First-principles data

Ga2AgRh3 in P2/m was studied in SevenNet-l3i5 (machine-learned potential), where its enthalpy of formation equals -0.4 eV per atom.
Ti4CN3 in P-3m1 was studied in PBEsol, where its enthalpy of formation equals -1.5 eV per atom.
Within r²SCAN, In7P6As in R3m is found to have an enthalpy of formation of -0.4 eV per atom.
As measured, InSe (phase not stated) has a formation enthalpy of -118 kJ/mol (powder, 298.15 K, uncertainty 13 kJ/mol, auxiliary data not documented, oxygen combustion calorimetry). Within PBEsol, rock-salt indium monoselenide is found to have an enthalpy of formation of -0.4 eV per atom.
Within LDA, TiSi2C3 in Imm2 (remark: doubtful: it includes the strain energy of another functional's geometry) is found to have an enthalpy of formation of -0.1 eV per atom.
PbCu2SeTe2 in Cmc2_1 was studied in PET-OMat-S (machine-learned potential), where its enthalpy of formation equals -0.1 eV per atom.
Zn5MgSr in I-4m2 was studied in OFR2 (remark: doubtful: it includes the strain energy of another functional's geometry), where its enthalpy of formation equals -0.2 eV per atom.
Within SOGGA, Ga4CdP4Te in R3m is found to have an enthalpy of formation of -0.3 eV per atom.
ZnHgPb2Te4 in Pmm2 was studied in r²SCAN, where its enthalpy of formation equals -0.3 eV per atom.
Experimentally, InS (Pnnm) has a formation enthalpy of -138.1 kJ/mol, or -0.7157 eV/atom (298.15 K). Within LDA, orthorhombic indium monosulfide is found to have an enthalpy of formation of -0.6 eV per atom.
AgGaCl4 in I-4 was studied in MS2 (remark: doubtful: it includes the strain energy of another functional's geometry), where its enthalpy of formation equals -0.9 eV per atom.
Within r2SCAN+D3(BJ)-ATM, IrAgS2 in P-3m1 is found to have an enthalpy of formation of -0.3 eV per atom.
Within rev-vdW-DF2, GeSn2Se2Te in P3m1 is found to have an enthalpy of formation of -0.4 eV per atom.
Sm3YO4Br4 in I4mm was studied in SevenNet-0 (machine-learned potential) (remark: doubtful: it relaxed to a cell whose proportions differ from the given one's by over 8%), where its enthalpy of formation equals -3.0 eV per atom.
Within LDA, CdZn2Ti3 in Cmmm (remark: doubtful: it includes the strain energy of another functional's geometry) is found to have an enthalpy of formation of -0.1 eV per atom.
InLa3S in Pm-3m was studied in PET-OMat-S (machine-learned potential), where its enthalpy of formation equals -1.0 eV per atom.